Calculated properties

| crystal | symmetry | case | theory | remark | result | measured |
|---|---|---|---|---|---|---|
| BaSnSb2 | P21/m | - | r2SCAN+rVV10 | - | atomic volume 34.4 Å³ per atom | - |
| ZnAl2Se4 | Fd-3m | - | r2SCAN+rVV10 | - | density 4.92 g cm⁻³; ΔE vs. competing phases 25 meV atom⁻¹; cohesive energy per atom 3.81 eV atom⁻¹ | density = 4.84 g/cm³ (spinel, high-pressure phase, made at 4.5 GPa and 400 C, X-ray density) |
| Cu2 Hg1 S1 Se3 Sn1(010) surface | Cm, No. 8 | - | DFT-r2SCAN | on (010), next to Cu, Hg and Se | dissociative chemisorption energy of H₂ with fragments on neighbouring sites at the r²SCAN level 0.25 eV | - |
| Hf6 N1(112̄3) surface | P3̄1c, No. 163 | - | DFT-r2SCAN | - | vacuum work function 3.58 eV | - |
| Fe2 Ge2 Th1 | I4/mmm, No. 139 | spin-restricted | DFT-r2SCAN | - | calculated VBM–CBM gap 0.00 eV | - |
| Ba24CuSn7O40 | I-4 | (22-1) surface | DFT-r2SCAN | - | surface energy γ 0.62 J/m² | - |
| In3 Mg9 Sr1 | C2/m, No. 12 | - | DFT-r2SCAN | - | density 3.40 g cm⁻³; ΔE vs. competing phases 32 meV atom⁻¹; cohesive energy per atom 2.02 eV atom⁻¹; Fermi-level density of states 0.36 per eV per atom | - |
| Al2 Ba2 F11 K1(101) surface | I4/mmm, No. 139 | - | DFT-r2SCAN | - | surface energy γ 0.38 J/m² | - |
| Ca2 K3 O6 Ta1 | C2/m, No. 12 | - | DFT-r2SCAN | - | density 4.40 g cm⁻³; ΔE vs. competing phases -4 meV atom⁻¹; cohesive energy per atom 5.36 eV atom⁻¹ | - |
| Cu2 In2 S5 Zn1 | Cm, No. 8 | - | DFT-r2SCAN | - | r2SCAN electronic dielectric constant 8.03 | - |
| Heusler Cu₂TiIn | - | - | DFT-r2SCAN | - | ΔHf -0.16 eV atom⁻¹ | - |
| N2 O1 Zr8(001) surface | C2/m, No. 12 | - | DFT-r2SCAN | - | vacuum work function 3.78 eV | - |
| Mo1 S2 | P6₃/mmc, No. 194 | S-site N | r2SCAN+rVV10, against HSE06's band edges | relaxed again to a volume 9% larger than its try's | EA − EV 0.14 eV; depth of the defect's deepest level from the nearer band edge 0.14 eV | - |
| Mo2 O8 Zr1(0001) surface | P3̄1c, No. 163 | - | band alignment in G0W0 (on r2SCAN's bands) | - | ionization energy (G0W0) 10.15 eV; depth of the G0W0 conduction band minimum below the vacuum level at the most stable surface 4.96 eV | - |
| Hf5 N5 Zr1(010) surface | C2/m, No. 12 | - | DFT-r2SCAN | on (010), with the saddle 0.59 eV below the gas | r²SCAN barrier height Eb for dissociative chemisorption of gaseous H₂O 0.00 eV | - |
| Cd16 Hg15 Ir1 O16 Se16 | P1, No. 1 | - | DFT-r2SCAN | - | ΔHf -0.61 eV atom⁻¹ | - |